{"formula": "MnTeS₂", "sg": "R3̄m", "case": "(0001)-plane biaxial strain: +2%, cell clamped out of plane", "xc": "DFT-LDA", "remark": "doubtful", "magnetocrystalline anisotropy (positive for an easy axis) [meV/atom]": -0.172}
{"formula": "Sn₂Pb₃Se₂Te₃", "sg": "Imm2", "xc": "HSEsol", "calculated smallest direct gap [eV]": 0.242}
{"formula": "cubic titanium disulfide", "xc": "GFN1-xTB (tight binding)", "calculated smallest direct gap [eV]": 0.273}
{"formula": "YCo2B2", "sg": "Fddd", "xc": "hybrid DFT (HSE06)", "calculated band gap [eV]": 0.00}